Calculated properties

Task: estimate the r2SCAN result for ordered Ta1.5Nb1.5C2 (space group P3m1).
Answer: formation energy per atom -0.47 eV per atom